Simulation summary

HSE gives Ga$_{5}$AlAs$_{2}$Sb$_{4}$ in Pm a formation energy from the elements of -0.3 eV atom⁻¹. GGA-PBEsol predicts that Ca$_{2}$LaZn$_{2}$Ga$_{2}$ in R$\bar{3}$m has a formation energy from the elements of -0.4 eV atom⁻¹.